Task: estimate the DFT (r2SCAN) result for the (110) face of HfPTi2 (P4_2/n, No. 86) (remark: on (110), next to Hf and Ti).
Answer: energy of dissociatively adsorbed NH3 with adjacent fragments, using the r²SCAN functional -3.16 eV

Task: estimate the DFT (r2SCAN) result for the (100) face of La3Sn (Pm-3m, No. 221) (remark: on the LaSn side of (100), N next to La, H to Sn).
Answer: energy of dissociatively adsorbed NH3 with adjacent fragments, using the r²SCAN functional -0.52 eV

Q: What does DFT (r2SCAN) give for the (001) face of Ag5Na2Zn5 (Pmmm, No. 47) (remark: on the NaZn side of (001), N next to Na and Zn, H to Zn)?
A: The energy of dissociatively adsorbed NH3 with adjacent fragments, using the r²SCAN functional is -0.64 eV.

Task: estimate the DFT (r2SCAN) result for the (10-14) surface of CaNbN2 (R-3m) (remark: on (10−14), N next to Ca, H to N).
Answer: energy of dissociatively adsorbed NH3 with adjacent fragments, using the r²SCAN functional -0.75 eV

Task: estimate the DFT (r2SCAN) result for the (010) face of FeMnSi2 (P2_1, No. 4) (remark: on the MnSi side of (010), nearest to Mn and Si).
Answer: energy of dissociatively adsorbed NH3 with adjacent fragments, using the r²SCAN functional -0.09 eV

Task: estimate the DFT (r2SCAN) result for the (0001) face of ordered Hf0.5Zr0.5AuGa (P-6m2, No. 187) (remark: on the Hf side of (0001), next to Hf).
Answer: energy of dissociatively adsorbed NH3 with adjacent fragments, using the r²SCAN functional -2.37 eV

Q: What does DFT (r2SCAN) give for the (010) face of Ge4Sc3 (Cmcm, No. 63) (remark: on (010), N next to Sc, H to Ge)?
A: The energy of dissociatively adsorbed NH3 with adjacent fragments, using the r²SCAN functional is -1.12 eV.

Task: estimate the DFT (r2SCAN) result for the (10-11) face of FeN3Sr3 (P6_3/m, No. 176) (remark: on (10−11), N next to Sr, H to N).
Answer: energy of dissociatively adsorbed NH3 with adjacent fragments, using the r²SCAN functional -1.48 eV